DFT (PBEsol) gives Co5NiSi3 (space group Amm2, no. 38) a density of 7.416 g/cm3, an average nearest-neighbor distance ⟨dNN⟩ of 2.248 angstrom, a unit-cell parameter a of 3.369 angstrom, a lattice constant b of 10.11 angstrom, a lattice parameter c of 5.757 angstrom and a mean first-shell distance at the Co site of 2.452 angstrom.
DFT (PBEsol) predicts that fcc Al has a density of 2.761 g/cm3, an average nearest-neighbor distance ⟨dNN⟩ of 2.842 angstrom, a unit-cell parameter a of 4.019 angstrom and a mean distance d_avg of the 12 nearest atoms from the Al site of 2.842 angstrom. Measurements on it find a density of 2.7 g/cm³ (fcc) and a = 4.05 Å (fcc, 298 K, X-ray diffraction).
DFT (PBE) gives ordered Ga1.5Al0.5NAs (space group Cm, no. 8) a density of 5.028 g/cm3, an average nearest-neighbor distance ⟨dNN⟩ of 2.104 angstrom, a unit-cell parameter a of 12.35 angstrom, a lattice constant b of 3.578 angstrom, a lattice parameter c of 6.279 angstrom and a conventional unit cell angle β of 99.76 deg.
DFT (PBE) predicts that FeSi-type RuSi (under biaxial strain of -0.75% in the (110) plane) has a density of 8.162 g/cm3, an average nearest-neighbor distance ⟨dNN⟩ of 2.388 angstrom, a d_min(Ru–first shell) of 2.381 angstrom, a distance from Ru to its farthest first-shell neighbor of 2.906 angstrom and an out-of-plane strain normal to (110) of 0.559 %. Measurements on unstrained RuSi (FeSi type, P213) find a density of 8.25 g/cm³.
DFT (PBE) gives ordered PdVGe0.5Si1.5 (space group Pm, no. 6) a density of 6.548 g/cm3, an average nearest-neighbor distance ⟨dNN⟩ of 2.439 angstrom, a unit-cell parameter a of 5.782 angstrom, a lattice constant b of 3.247 angstrom, a lattice parameter c of 6.372 angstrom and a conventional unit cell angle β of 91.07 deg.
DFT (PBEsol) predicts that coloradoite (HgTe) has a density of 7.902 g/cm3, an average nearest-neighbor distance ⟨dNN⟩ of 2.819 angstrom, a unit-cell parameter a of 6.510 angstrom and a shortest Hg–X distance (X any atom) of 2.819 angstrom. In the lab, it shows a density of 8.0855 g/cm³ (sphalerite, 298 K, X-ray density) and a = 6.46 Å (sphalerite, 298 K).
PBE+D3(BJ) predicts that Al2S2Se (space group P-3m1, no. 164) has a density of 2.976 g/cm3, an average nearest-neighbor distance ⟨dNN⟩ of 2.267 angstrom, a unit-cell parameter a of 3.646 angstrom, a lattice parameter c of 9.549 angstrom and a mean distance d_avg of the 4 nearest atoms from the Al site of 2.300 angstrom.
DFT (PBE) predicts that Ag2CdGeSe4 (space group I-42m, no. 121) has a density of 5.451 g/cm3, an average nearest-neighbor distance ⟨dNN⟩ of 2.520 angstrom, a unit-cell parameter a of 5.973 angstrom, a lattice parameter c of 12.24 angstrom and a mean distance d_avg of the 4 nearest atoms from the Ag site of 2.652 angstrom.
r2SCAN meta-GGA predicts that CCdTi2 MAX phase has a density of 6.106 g/cm3, an average nearest-neighbor distance ⟨dNN⟩ of 2.350 angstrom, a unit-cell parameter a of 3.091 angstrom, a lattice parameter c of 14.47 angstrom and a mean distance d_avg of the 12 nearest atoms from the Cd site of 3.076 angstrom. As measured, it has a = 3.1, c = 14.41 Å (MAX phase).
DFT (PBEsol) predicts that Ag3Au3Sn2 (space group P-6m2, no. 187) has a density of 12.99 g/cm3, an average nearest-neighbor distance ⟨dNN⟩ of 2.934 angstrom, a unit-cell parameter a of 5.960 angstrom, a lattice parameter c of 4.789 angstrom and a mean distance d_avg of the 12 nearest atoms from the Ag site of 2.960 angstrom.
DFT (PBE) gives Co3NiSi4 (space group R3, no. 146) a density of 6.572 g/cm3, an average nearest-neighbor distance ⟨dNN⟩ of 2.325 angstrom, a unit-cell parameter a of 6.277 angstrom, a lattice parameter c of 7.727 angstrom and a mean distance d_avg of the 13 nearest atoms from the Ni site of 2.545 angstrom.
DFT (PBE) predicts that ordered NbAs0.25P0.75 (space group P1, no. 1) has a density of 6.834 g/cm3, an average nearest-neighbor distance ⟨dNN⟩ of 2.544 angstrom, a unit-cell parameter a of 6.224 angstrom, a lattice constant b of 6.752 angstrom and a lattice parameter c of 6.755 angstrom.